First-principles data

At the DFT-LDA level, WMo2 in Fmmm shows an average DOS within approximately ±0.2 eV of the Fermi level of 0.548 states/eV per atom and a Fermi-surface average of vF of 7.791 10⁵ m/s.

At the GGA-PBEsol level, ordered In0.5Sc0.5N in P3m1 ((0001) in-plane biaxial strain of +1%) shows a volume per atom of 14.9 Å³/atom.